According to r2SCAN, CdTe (space group F-43m, no. 216) (in tension along [110], other stresses relaxed) has a shortest Cd-Te distance (among the unstrained crystal's neighbours, at the highest stress) of 2.82 Å and a longest Cd-Te distance (among the unstrained crystal's neighbours, at the highest stress) of 3.05 Å.